First-principles data

low-density amorphous InGaZnO₄ (5.24 g/cm³), In atom (bonded to 5 O; 3.65 Å from the defect) at an O vacancy holding two H (charge 0; as two H on metals; the missing O was bonded to 2 Ga and 2 Zn; nearest metals Ga at 1.8 Å, Zn at 2.1 Å, Ga at 2.7 Å, Zn at 2.7 Å and Zn at 3.6 Å) by r²SCAN (remark: such values missed their lab check, which had only other elements; a learned potential made the glass; includes a lasting rearrangement of the glass) -> C_Q(¹¹⁵In) 172 MHz, asymmetry parameter of the nuclear quadrupole interaction 0.74